Simulation summary

DFT (PBEsol) gives La2Sb (P4/nmm) an average DOS within approximately ±0.4 eV of the Fermi level of 1.186 states/eV per atom. DFT (PBEsol) predicts that a (101) slab of intermetallic Ti3Ir2Pt (about 11 Å thick ({301} on the underlying tetragonal axes), with Co for the outermost Ir) has a mean distance to the closest neighbouring atom of 2.551 Å, a separation of the outermost nuclei along the surface normal of 9.614 Å and a substituent–host NN distance in the slab of 2.366 Å. r2SCAN+SOC gives tetragonal intermetallic Ta2MoPt (P4/mmm) an average DOS within approximately ±0.4 eV of the Fermi level of 0.751 states/eV per atom. BEEF-vdW predicts that rhombohedral zinc thallium selenide (Zn3Tl2Se6) (R3) has a formation energy from the elements of -0.4 eV atom⁻¹. PET-OMat-S (machine-learned potential) gives the (010) surface of BaCu2Sb2Se6 (P-1) (13.6 Å film) a surface energy γ of 0.1 J/m2. r2SCAN+rVV10 gives a Cr-for-Si substitution (CrSi) in zircon-type ZrSiO4 (1 in 8) a net spin magnetisation per cell of 2 Bohr magnetons and a maximum local spin moment of 1.552 Bohr magnetons. r2SCAN meta-GGA predicts that Sr4HfCoO8 (Cmmm) has a maximum local spin moment of 0.853 Bohr magnetons. r2SCAN meta-GGA gives a neutral K monovacancy (v_K) in cubic potassium vanadium bromide (K2VBr6) (Fm-3m) (36-atom cell, from the pure elements) a defect formation energy of 4.2 eV. r2SCAN meta-GGA gives tetragonal iridium indium oxide (IrIn2O6) (P42/mnm) a calculated E_gap of 0.0 eV. PET-MAD-S 1.6 (machine-learned potential) gives rhombohedral Be1 Cd3 Se3 Te1 (R3m) a formation energy from the elements of -0.7 eV atom⁻¹. rev-vdW-DF2 predicts that an I-for-S substitution (IS) (next to 1 Hf and 2 Sn) in monoclinic Hf1 S2 Se6 Sn3 (Pm) (1 in 4) (remark: doubtful: it includes the strain energy of another functional's geometry) has a substitution energy of -0.3 eV. HSE06 hybrid DFT predicts that InGaAl4N2P4 (Cm) has a B_0 of 108 GPa. vdW-DF3-opt2 predicts that the (100) surface of BaAu2Sn2 (P4/nmm) (9.5 Å film) (remark: doubtful: it includes the strain energy of another functional's geometry) has a surface energy γ of 0.7 J/m2. SevenNet-0 (machine-learned potential) gives U2Pt2Sn (P4/mbm) an average volume per atom of 22 Å3/atom. MACE-MPA-0+D3(BJ) (machine-learned potential) gives a (100) slab of orthorhombic calcium magnesium germanide (CaMgGe) (Pnma) (18.5 Å film) a surface energy γ of 1.1 J/m2. DD-PBE0 predicts that monoclinic La1 P2 S7 Tl2 (C2/m) has a calculated max. energy gap near E_F of 3.410 eV and a calculated HOMO-LUMO gap of 3.410 eV.